When Ga<sub>4</sub>InIrLa (space group P4/mmm) is calculated with r2SCAN meta-GGA, the interband contribution to ε<sub>2</sub> at 0.5 eV is 37, the interband contribution to ε<sub>2</sub> at 0.75 eV is 35, the interband contribution to ε<sub>2</sub> at 1 eV is 31, the interband contribution to ε<sub>2</sub> at 1.25 eV is 24, the interband contribution to ε<sub>2</sub> at 1.5 eV is 20 and the interband contribution to ε<sub>2</sub> at 2 eV is 18. When TaNi6Cu (space group P-6m2) is calculated with r2SCAN meta-GGA, the interband contribution to ε<sub>2</sub> at 3 eV is 19 and the interband contribution to ε<sub>2</sub> at 5 eV is 9.6.